Computed values

SiO2 on fully strained Si0.75Ge0.25(001) (a_∥ = a_Si), Si dangling bond (backed by two Si and one Ge, a centre of the Pb family) with added CH3 near the interface, in the Si0.75Ge0.25, 0.9 Å away from interface 1
functional: HISS
remark: one site in one model; shallow levels aren't counted; a lower structure may be missing; its depth differs with its charge
stable charge across the gap of Si0.75Ge0.25: 0.00 e